Calculated properties

## Rh5CuZn4 (space group P4/mmm)
r2SCAN results
Curie–Weiss θ: 142 K

## Gd6MoO12 (space group R-3)
r2SCAN results
Curie–Weiss θ: -25 K

## K2IrBr4F2 (space group C2/m)
r²SCAN+rVV10 results
Curie–Weiss θ: -59 K

## NiSeO2 (space group P1)
r²SCAN+U results
Curie–Weiss θ: -148 K

## Mn3O4F2 (space group P1)
r²SCAN+U results
Curie–Weiss θ: 64 K

## K2Cd2IrO6 (space group C2/m)
r2SCAN results
Curie–Weiss θ: -415 K

## V(C4O4)(OH)·3H2O (space group P-1)
r²SCAN+U+rVV10 results
Curie–Weiss θ: 30 K

## Ba2TaMoO6 (space group Fm-3m)
r2SCAN results
Curie–Weiss θ: -648 K